Within HSE06 with r2SCAN's spin-orbit shift, 1L-MgBr2/1L-GaSe is found to have a calculated band gap of GaSe of 2.98 eV and a calculated band gap of MgBr2 of 5.90 eV.

Within HSE06 with r2SCAN's spin-orbit shift, 1L-Sb2Te3/1L-ZrSeS is found to have a calculated band gap of ZrSeS of 1.38 eV and a calculated band gap of Sb2Te3 of 0.718 eV.

1L-SrFI/1L-MoS2 was studied in HSE06 with r2SCAN's spin-orbit shift, where its calculated band gap of MoS2 equals 2.07 eV and its calculated band gap of SrFI equals 5.42 eV.

1L-ZrSeS/1L-SnSe was studied in HSE06 with r2SCAN's spin-orbit shift (remark: unreliable, as it has next to no gap), where its calculated band gap of SnSe equals 1.51 eV and its calculated band gap of ZrSeS equals 1.38 eV.